Calculated properties

According to r2SCAN, Zn_Sc at the Σ5 (310)[001] STGB in L1₂ Al₃Sc (solute coverage of one atom per 1.06 nm²) (remark: not checked against measurements) has a segregation energy from a substitutional site in bulk Al3Sc (negative if bound) (most stable site) of -1.03 eV.
According to PBEsol, Ru substituting for Al at the coincidence interface of Al3Sc(111) with Ti(0001) (one solute atom per 0.87 nm², matched at 1:4 surface cells, rotated by 0°, Ti strained by -1.6% and -1.6%) (remark: not checked against measurements; an idealized interface, with no sites tried inside the Ti) has a segregation energy from a substitutional site in bulk Al3Sc (negative if bound) (most stable site) of 0.22 eV.
According to r2SCAN, Mo in place of Al at the Al₃Sc(111) / TaN(0001) (WC-type, N-terminated) coincidence interface (A = 0.87 nm² per solute, coincidence lattice of 1:4 surface meshes, azimuthal rotation 0°, TaN strained by -1.6% and -1.6%) (remark: not checked against measurements; an idealized interface, with no sites tried inside the TaN; a lower, rearranged form isn't counted) has a segregation energy from a substitutional site in bulk Al3Sc (negative if bound) (most stable site) of -0.22 eV.
According to r2SCAN+rVV10, Cu substituting for Al at the coincidence interface of Al₃Sc(111) with two sheets of graphene (solute on the most open Al site, interfacial coverage 1 atom / 0.87 nm², surface cells matched 3:16, rotation 30°, graphene strained 1.8% and 1.8%) (remark: not checked against measurements; an idealized interface, with no sites tried inside the graphene) has a segregation energy from a substitutional site in bulk Al3Sc (negative if bound) of 0.56 eV.